Simulation summary

Formula, Case, Method, Remark, Result
NH3-assisted hydrolysis of the Si–Si bond in the silicon cluster model SiH2F-SiH3 in aqueous solution, "3 additional explicit H₂O, etchant at 1 mol L⁻¹, associative reaction path", DLPNO-CCSD(T)/CBS//B3LYP-D4 plus ωB97M-V/SMD solvation, "this method missed its lab check; in ωB97M-V/SMD it lies below a neighboring minimum, so is no barrier from that side", "Gibbs energy of the third transition state relative to the separated reactants (H transfer, 25 °C) 37.1 kJ/mol"
aqueous cleavage of the Si-N bond of Si(SiH3)3-NHSiH3 (a cluster model of silicon-rich nitride) by F⁻, "3 additional explicit H₂O, etchant at 1 mol L⁻¹, associative reaction path", r2SCAN-D4/SMD//B3LYP-D4, this method missed its lab check; the vibrations don't confirm a saddle, "Gibbs energy of the third transition state relative to the separated reactants (Si-N breaks, 25 °C) 72.8 kJ/mol"
reaction of HF with Ga(OH)2(H2O)–AsH2 (model compound for GaAs) that cleaves the Ga–As linkage in aqueous solution, "6 additional explicit waters, etchant concentration 1 mol/L, via initial coordination of the entering group to the metal", LC-ωPBE-D3(BJ)/SMD//B3LYP-D4, "this method missed its lab check; in ωB97M-V/SMD it lies below a neighboring minimum, so is no barrier from that side; includes the metal's uptake of water; the metal may hold too few waters", "Gibbs energy of the third transition state relative to the separated reactants (Ga-As breaks, 25 °C) 0.2 kJ/mol"
Si-H bond scission in SiH3-H by OH⁻ with N(CH3)4⁺ in water, "1 M pre-complexed etchant, +3 explicit H2O, associative route", PBE0-D3(BJ)/SMD//B3LYP-D4, "this method missed its lab check; in ωB97M-V/SMD it lies below a neighboring minimum, so is no barrier from that side", "Gibbs energy of the third transition state relative to the separated reactants (H transfer, 25 °C) 26.5 kJ/mol"